Computed values

Task: estimate the r2SCAN+rVV10 result for InAgTe2 (space group Ibam).
Answer: density 6.37 g/cm³ and cohesive energy 2.98 eV/atom
In the lab, InAgTe2 (I-42d) shows a cohesive energy of 2.68 eV per atom (heat of atomization). In the lab, InAgTe2 (chalcopyrite, I-42d) shows a density of 6.12 g/cm³ (X-ray).